We ran rev-vdW-DF2 on an ordered monolayer of the carboxylic acid C9H18O2 (R-COOH → RCOO* + ½ H2, R = octyl) on (110) face of bare copper (remark: not checked against measurements; a thicker slab binds a little more weakly; a small difference, which magnifies errors) and found that its reaction energy per additional molecule as coverage goes from 3.72 to 4.46 nm⁻² (negative if favourable) is -1.8 eV and its reaction energy per additional molecule as coverage goes from 4.46 to 5.58 nm⁻² (negative if favourable) is -1.5 eV.